{"formula": "LaAu₄In₂", "sg": "I4/mmm, No. 139", "xc": "DFT-PBEsol", "formation energy per atom [eV/atom]": -0.52}
{"formula": "wurtzite Si₀.₅Ge₀.₅", "xc": "GW (G₀W₀@PBE)", "calculated electronic band gap [eV]": 0.84, "expt.": "Si0.5Ge0.5 (alloy, amorphous): optical gap = 1.45 eV (film, hydrogenated a-Si,Ge:H, about 50 at.% Ge, glow discharge, Tauc plot)"}